ordered ZnS0.25Se0.75 (space group Cm), -1% biaxial strain in the (001) plane by r2SCAN meta-GGA (remark: without LO-TO splitting) => highest zone-center phonon frequency 307 cm-1
ordered Sn0.5Ge0.5 (space group P-6m2), -1% uniaxial strain along [0001] by DFT (PBEsol) => calculated band gap 0.00 eV